DFT results

compound & case & theory & remark & mean length of the stretching bonds [Å] & Cartesian force constant between the bond's two atoms (along the bond) [eV/Å²] \\
\hline
amorphous SiO2 with 4.1 OH per nm² & band of the symmetric C-H stretch of CH3 bonded to Si (2 modes per cell) at the reacting site after the step O-H* + SiMe3(NEt2) → O-SiMe2(NEt2)* + CH4, 1.5 nm² cell & r2SCAN+rVV10 & one small patch, and a learned potential made the glass; the product may have lower forms & 1.094 & 30.1 \\